TiHfLaKO₆ in F-43m, 6 GPa by r2SCAN (remark: doubtful) => me* 0.64 mₑ
AgK₅Se₃ in P-62m by MS2 => me* 0.30 mₑ